According to rev-vdW-DF2, the transition-state structure for O diffusing into the Ru(10-10) slab (the most weakly bound atom of an adsorbed layer of 10.1 O atoms/nm² (7 per cell), with the others left on the surface, between its most stable site on the surface and that up to 2.15 Å deep) (remark: the saddle leads to a state with another adatom moved) has a height of O above the clean surface's top atoms of 0.13 Å, a distance from O to the nearest Ru of 1.89 Å, a distance from O to the nearest O of 2.33 Å, a distance from O to the nearest other O of the layer of 2.33 Å and a Bader charge of O of -0.88 e.